Computed values

Within DFT (r2SCAN), vanadium at the In position in B1 indium monoselenide (6.25% V substitution) is found to have a density of electronic states g(E) within roughly 0.4 eV on either side of the Fermi level of 0.382 states/eV per atom, a spin polarization ratio near the Fermi energy of -0.13 %, a total magnetic moment per cell of 2.937 Bohr magnetons and a maximum spin magnetic moment on a single atom of 2.563 Bohr magnetons.
Fe3Al2B2 in Cmmm was studied in DFT (PBEsol) (remark: without LO-TO splitting), where its highest-frequency Γ mode without LO–TO splitting equals 889 cm⁻¹.
Within DFT (PBEsol), Na4LiRuO4 in C2 is found to have a total magnetic moment per atom of 0.30 Bohr magnetons per atom.
Neutral Sr(Mg) (site 2 of 3) in SrCa2Mg9 in R-3m (48-atom cell, μi = μi(pure element)) was studied in PET-OMat-S (machine-learned potential), where its energy of formation equals 0.71 eV.
Within DFT (r2SCAN), TaCrGaC(11-20) surface in P-3m1 (6.0 Å thick film) is found to have a WF of 3.89 eV.
Within PBEsol+DMFT, TiCoAl in P-62m is found to have a max. long-lived d moment (PM state) of 0.290 Bohr magnetons, a max. d-shell μ_inst of 1.617 Bohr magnetons and a m*/m_band of 1.447.
HfTeSe4 in P2/m was studied in r2SCAN+D3(BJ) (remark: doubtful), where its mh* (harmonic average over directions) equals 0.286 m_0.
Within DFT (r2SCAN), the (100) surface of SrCuAsF in P4/nmm (10.2 Å film) is found to have a specific surface energy of 0.72 J/m².
Within DFT (r2SCAN), neutral V(Mn) in TiMn2Sb in Fm-3m (32 atoms per supercell) (remark: doubtful) is found to have a density of electronic states g(E) within roughly 0.4 eV on either side of the Fermi level of 0.412 states/eV per atom, a spin polarization ratio near the Fermi energy of -40.80 %, a total magnetic moment per cell of 37.06 Bohr magnetons and a maximum spin magnetic moment on a single atom of 3.512 Bohr magnetons.
Ta(Cr) in CrF5 (chromium pentafluoride) in Pbcm (1 out of 4) was studied in DFT (r2SCAN) (remark: doubtful: it includes the strain energy of another functional's geometry), where its energy of substitution equals -6.26 eV.
Neutral Bi(i) in CaSn2Bi2 in Cmcm (30 atoms per supercell) was studied in DFT (r2SCAN), where its density of electronic states g(E) within roughly 0.4 eV on either side of the Fermi level equals 0.462 states/eV per atom.
Sn(Fe) (next to 4 Fe and 4 Ge) in D03 Fe3Ge (1 out of 24) was studied in DFT (r2SCAN), where its energy of substitution equals 1.74 eV.
Within AM05, the (11-20) surface of CsRb3Au4 in R-3m (11.5 Å film) is found to have a calculated band-gap energy of 0.98 eV.
Ru substituting for Lu in M-type LuTaO4 in C2/c (1 in 4) was studied in hybrid DFT (HSE06), where its lattice parameter a equals 6.881 Å, its cell parameter along the b axis equals 10.87 Å, its c lattice constant equals 4.959 Å, its ⟨d⟩ from the doped site to its 8 NNs equals 2.334 Å and its ΔV/V (per-atom volumes) equals -1.710 %.
Within DFT-LDA, the (0001) surface of Pd3Cu in P63/mmc (4.4 Å film) is found to have a WF of 5.54 eV.
Within DFT (r2SCAN), Y2Cu2O5(100) surface in C2/m (5.7 Å thick film) is found to have a density of electronic states g(E) within roughly 0.2 eV on either side of the Fermi level of 0.295 states/eV per atom.
PdFe2Cu2Ni2 in P-1 was studied in r2SCAN+rVV10 (remark: doubtful: it includes the strain energy of another functional's geometry), where its ΔH_mix relative to PdCu4Ni2 (P-1) and PdFe4Ni2 (P-1) equals 6.851 meV/atom.
Within DFT-LDA, the (100) surface of GaAlNAs in Pmn21 (13.9 Å film) is found to have an electron affinity of 4.33 eV.
A (0001)-cut slab of Pt2Au (thickness ≈ 14 Å, indexed as {111} in the underlying cubic cell, Ir substituted for the outermost Pt) was studied in r2SCAN+SOC, where its WF equals 5.83 eV.
Ta2Sn(110) surface in I4/mmm (10.0 Å thick film) was studied in DFT (r2SCAN), where its WF equals 4.46 eV.
RaGaAs in P3m1 was studied in DFT (PBEsol), where its softest optical mode frequency at q = 0 (negative if unstable) equals 91.17 cm⁻¹.
Ta(Cr) in A15 trichromium silicide (1 out of 24) was studied in SOGGA, where its density of electronic states g(E) within roughly 0.4 eV on either side of the Fermi level equals 0.679 states/eV per atom.
Within DFT-LDA, Zr2MoSi6(001) surface in C222 (6.7 Å thick film) (remark: doubtful: it includes the strain energy of another functional's geometry) is found to have a specific surface energy of 2.04 J/m².
Within r2SCAN+SOC, YTlGeBr6 in P312 (remark: doubtful: it includes the strain energy of another functional's geometry) is found to have an E_f of -1.47 eV atom⁻¹.
Within SOGGA, ordered Li2Mg0.5Cd0.5CoN2 in Pm (remark: not the ground state) is found to have a cell volume per atom of 9.8 Å³ per atom.
Ti6WIr5 in Cmmm was studied in DFT (PBEsol) (remark: without LO-TO splitting), where its highest-frequency Γ mode without LO–TO splitting equals 318 cm⁻¹.
Neutral V(Se) in ordered Sn0.5Ge0.5Se0.25Te0.75 in R3m (32 atoms per supercell) was studied in hybrid DFT (HSE06) (remark: doubtful), where its calculated HOMO-LUMO gap equals 0.091 eV.
Within PBEsol+DMFT, CaIr2RhAl4 in R-3m is found to have a max. long-lived d moment (PM state) of 0.020 Bohr magnetons, a max. d-shell μ_inst of 1.103 Bohr magnetons and a m*/m_band of 1.012.
C40 titanium disilicide(0001) surface (10.9 Å thick film) was studied in DFT-LDA, where its density of electronic states g(E) within roughly 0.2 eV on either side of the Fermi level equals 0.482 states/eV per atom.
Within MS1, Na substituting for Zr in Hf2ZrIrAu2Al3 in Amm2 (1 in 4) is found to have a density of electronic states g(E) within roughly 0.4 eV on either side of the Fermi level of 0.525 states/eV per atom.
Within SevenNet-l3i5 (machine-learned potential), Cl(Se) in ordered PbS0.125Se0.375Te0.5 in R-3m (1 out of 6) is found to have an energy of substitution of -0.57 eV.
Within DD-RSH-CAM, B(Si) in thortveitite-type indium disilicate (1 out of 8) is found to have a calculated widest gap in the density of states around EF of 5.540 eV, a calculated HOMO-LUMO gap of 5.540 eV, a total magnetic moment per cell of 1 Bohr magnetons and a maximum spin magnetic moment on a single atom of 0.746 Bohr magnetons.